Simulation summary

- Pd9Ag2Sn (P4/mmm, tetragonal), In(Sn) center, 1 out of 4: WC density of states within about 0.4 eV of the Fermi energy 0.881 states/eV per atom
- TaWAs2 (Amm2, orthorhombic): vdW-DF-C09 density of states within about 0.4 eV of the Fermi energy 0.569 states/eV per atom
- Ca3LaAu4 (Im-3m, cubic), La(Au)^× center, 32-site supercell: WC density of states within about 0.4 eV of the Fermi energy 0.668 states/eV per atom
- Ti4GeSb7 (Pm), neutral Ti vacancy (site 3 of 4), 24-atom cell: r²SCAN density of states within about 0.4 eV of the Fermi energy 0.473 states/eV per atom
- LaRhCoAs2 (P4/nmm, tetragonal): GGA-PBEsol density of states within about 0.4 eV of the Fermi energy 0.546 states/eV per atom, modulus of rigidity (Hill average) 76.98 GPa, modulus of elasticity (Hill average) 197.3 GPa, elastic stiffness c11 239.5 GPa, elastic stiffness c12 90.97 GPa, elastic stiffness c13 113.7 GPa
- ZrNb2Al (P4/mmm, tetragonal): r²SCAN density of states within about 0.4 eV of the Fermi energy 0.893 states/eV per atom
- Au8Al (C2/m, monoclinic), V(Au)^× center (site 3 of 3), 27-site supercell: r²SCAN (remark: doubtful: the cells may differ in a second way, such as a distortion that only some of them made, so their differences needn't come from the stated change) density of states within about 0.4 eV of the Fermi energy 0.290 states/eV per atom
- Ba2AgZn4Al3 (P-4m2, tetragonal), Cd(Ag) center, 1 out of 4: HSE06 density of states within about 0.4 eV of the Fermi energy 0.448 states/eV per atom
- cubic Laves phase UAl2, Lu(U) center, 1 out of 8: HISS (remark: doubtful: the cells may be in different spin or electronic states, so their differences needn't come from the stated change) density of states within about 0.4 eV of the Fermi energy 0.459 states/eV per atom, spin polarisation near the Fermi level 8.95 %, total spin magnetic moment of the cell 19.24 μ_B, maximum site-projected spin moment 2.672 μ_B
- Cu11Sb3 (Pm, monoclinic), V(Cu)^× center (site 2 of 11), 28-site supercell: GGA-PBEsol density of states within about 0.4 eV of the Fermi energy 0.273 states/eV per atom
- AlB2-type TaB2 (P6/mmm, hexagonal), Ti(Ta) center, 1 out of 8: HSE06 density of states within about 0.4 eV of the Fermi energy 0.262 states/eV per atom
- Ag14InSn (P4/mmm, tetragonal): MS-B86bl density of states within about 0.4 eV of the Fermi energy 0.284 states/eV per atom
- V4AuC2S (P-6m2, hexagonal), v(S)^× center, 32-site supercell: HSE06 density of states within about 0.4 eV of the Fermi energy 0.470 states/eV per atom
- Nb2Ni2GeSi (P4mm, tetragonal): HSE06 density of states within about 0.4 eV of the Fermi energy 0.557 states/eV per atom
- Ru7Co3 (P-6m2, hexagonal), Mn(Co) center (site 1 of 2), doped with 11.1% manganese: GGA-PBEsol (remark: doubtful) density of states within about 0.4 eV of the Fermi energy 1.002 states/eV per atom, spin polarisation near the Fermi level -0.74 %, total spin magnetic moment of the cell 6.426 μ_B, maximum site-projected spin moment 1.669 μ_B
- Ti3IrRh2 (P4/mmm, tetragonal), Hf(Ti) center (next to 4 Ir, 4 Rh and 4 Ti), 1 out of 12: r²SCAN density of states within about 0.4 eV of the Fermi energy 0.977 states/eV per atom
- CoPd9Cu2 (P4/mmm, tetragonal): GGA-PBEsol (remark: not the ground state) density of states within about 0.4 eV of the Fermi energy 1.178 states/eV per atom, spin polarisation near the Fermi level -27.19 %, maximum site-projected spin moment 2.089 μ_B
- YCo4Al (P-6m2, hexagonal), Rh(Co) center (6-fold site), 1 out of 24: r²SCAN density of states within about 0.4 eV of the Fermi energy 0.766 states/eV per atom, spin polarisation near the Fermi level -48.56 %, total spin magnetic moment of the cell 32.41 μ_B, maximum site-projected spin moment 1.814 μ_B
- ScPb (Pnma, orthorhombic): HSE12s density of states within about 0.4 eV of the Fermi energy 0.529 states/eV per atom
- MgY3Zn4 (R-3m, rhombohedral), Y(Zn)^× center (14-fold site), 32-site supercell: r2SCAN+SOC density of states within about 0.4 eV of the Fermi energy 0.641 states/eV per atom
- Cu4In3Sn (Pmm2), Ga substituting for In (site 2 of 3), 1 in 12: r2SCAN+SOC density of states within about 0.4 eV of the Fermi energy 0.287 states/eV per atom
- PdCuZn2 (P4/mmm, tetragonal), V(Pd)^× center, 32-site supercell: GGA-PBEsol density of states within about 0.4 eV of the Fermi energy 0.314 states/eV per atom
- LaMnFeSi2 (I-4m2, tetragonal): r²SCAN (remark: doubtful) density of states within about 0.4 eV of the Fermi energy 0.703 states/eV per atom
- Fe2B2O5 (P-1), neutral O vacancy (site 5 of 5), 36-atom cell: LDA density of states within about 0.4 eV of the Fermi energy 0.281 states/eV per atom, spin polarisation near the Fermi level -99.57 %, total spin magnetic moment of the cell 32 μ_B, maximum site-projected spin moment 3.602 μ_B